When undoped KTaO3 (perovskite, Pm-3m) is measured, the band gap is 3.5 eV. HSE gives the neutral point defect O_i in KTaO3 [Pm-3m] (supercell of 40 atoms) a computed largest eigenvalue gap in the neighborhood of the Fermi level of 3.169 eV and a computed HOMO-LUMO gap of 3.169 eV.